Calculated properties

| crystal | symmetry | system | experiment | method | remark | result |
|---|---|---|---|---|---|---|
| C7H5IO2 | P21 | at 3 GPa | - | r²SCAN+D3(BJ) | - | a 3.726 Å; lattice parameter b 5.702 Å; unit cell dimension c 14.29 Å; mass per unit volume 2.713 g/cm³; average nearest-neighbor distance ⟨dNN⟩ 1.199 Å; smallest first-neighbour distance of hydrogen 1.013 Å |
| BaIn4As2 | C2/m | - | - | HSE06 | - | electronic density of states near the Fermi level (within about 0.2 eV) 0.330 states/eV per atom |
| Ni7W | Fm-3m | - | - | PET-OMat-S (machine-learned potential) | - | bulk modulus K 218 GPa |
| Fe2Tl2As | Fmm2 | - | - | PBE | - | E_form 0.37 eV atom⁻¹ |
| Sn3Si2 | R-3m | +2% biaxial strain in the (0001) plane, other dimensions held | - | PBEsol | - | computed VBM–CBM gap 0.00 eV |
| GdPd2Rh3 | P6_322 | - | - | PBE+U | - | largest atomic spin magnetic moment 6.890 Bohr magnetons |
| S2Se2V5 | C2/m | (001) plane strained biaxially by +1.2% | - | HSE12s | - | cell volume per atom 14.6 Å3/atom |
| GeNi3Pt3Si2 | I-4m2 | pressurized to 8 GPa | - | MS0 | - | electronic density of states near the Fermi level (within about 0.2 eV) 0.303 states/eV per atom |
| Nb2O6Sr | Pmma | - | - | MACE-MPA-0 (machine-learned potential) | - | E_form -2.86 eV atom⁻¹ |
| Au3GeMg4 | R-3m | - | - | r2SCAN | - | mass per unit volume 8.923 g/cm³; average nearest-neighbor distance ⟨dNN⟩ 2.813 Å; a 4.634 Å; unit cell dimension c 22.84 Å; mean radius of the first coordination shell around the gold site 2.987 Å |
| Cd3MgSSeTe2 | Cm | - | - | evGW@r²SCAN | - | computed VBM–CBM gap 2.11 eV |
| MgMnRh2 | R-3m | - | - | HSEsol | - | electronic density of states near the Fermi level (within about 0.4 eV) 0.346 states/eV per atom; largest atomic spin magnetic moment 4.210 Bohr magnetons |
| VW2 | I4/mmm | - | - | PBEsol | - | E_form -0.10 eV atom⁻¹ |
| HfSnMgN | Cmcm | - | - | r²SCAN+rVV10 | - | cell volume per atom 20.7 Å3/atom |
| CaKO6Ti2 | P4/mmm | - | - | PBEsol | - | cell volume per atom 11.7 Å3/atom |
| C5H7N3O3 | P2_1/c | pressurized to 6 GPa | - | DD-RSH-CAM | - | computed direct gap Eg,dir 4.558 eV |
| Hf2Ga2C | R-3m | - | - | PET-MAD-S 1.6 (machine-learned potential) | - | bulk modulus K 112 GPa |
| GdCu2 | Imma | +1.5% biaxial strain in the (001) plane | - | PBEsol | - | total magnetic moment per atom 2.39 μB per atom |
| CV | P6_3/mmc | NiAs-type before relaxation | CV (NaCl type, Fm-3m): band gap = 0 eV (a metal, no gap) | HSEsol | - | computed VBM–CBM gap 0.00 eV |
| Ag2NiO2Se2Sr2 | I4/mmm | - | - | MACE-MPA-0 (machine-learned potential) | - | lowest q = 0 optical phonon frequency ν_opt (minus sign if imaginary) -101.7 1/cm |
| GeIO6Sc | P312 | - | - | r2SCAN | doubtful: the cell's symmetry or starting geometry may have kept it from a lower structure | mh* (harmonic average over directions) 0.610 m0; median of the energy distribution of optical transitions 7.132 eV |
| Co5Mn3 | Pmm2 | - | - | r2SCAN | - | electronic density of states near the Fermi level (within about 0.2 eV) 1.299 states/eV per atom; DOS spin polarization near EF -15.14 %; largest atomic spin magnetic moment 2.974 Bohr magnetons |
| Hf4S4Se6W | P3m1 | - | - | vdW-DF3-opt1 | - | E_form -1.29 eV atom⁻¹ |
| Pd10AlGaAs2 | I4/mmm | - | - | HSE06 | - | elastic constant C33 250.0 GPa; elastic constant C44 80.22 GPa; Poisson's ratio from the Hill-averaged bulk and shear moduli 0.320; polycrystalline longitudinal sound velocity 5.068 km/s; transverse acoustic velocity vT in polycrystalline form 2.605 km/s; elastic-constant Debye temperature TD 350.0 K |